Calculated properties

compound & system & functional & remark & common logarithm of the rate in s⁻¹ per empty site for crossing the barrier from the gas at 1 Torr and 250 °C & common logarithm of the rate in s⁻¹ per empty site for crossing the barrier from the gas at 1 Torr and 600 °C & log10(k/s⁻¹) for barrier crossing from the adsorbed state at 25 °C & log10(k/s⁻¹) for barrier crossing from the adsorbed state at 250 °C & log10(k/s⁻¹) for barrier crossing from the adsorbed state at 600 °C \\
\hline
low-cristobalite SiO$_{2}$(101) carrying 4.9 single silanol (≡Si–OH) sites per nm² & etch step (*NH)Si(CH3)3 + HF(g) → *NH2 + SiF(CH3)3(g) (HF breaking the last Si-N back bond), periodic slab with a lateral area of 1.63 nm² & transition-state theory on r2SCAN+rVV10 & this method missed its lab check on barriers; a higher saddle may lie on the way; the saddle covers only a later part of the step & 3.6 & 2.7 & 2.1 & 6.6 & 9.0 \\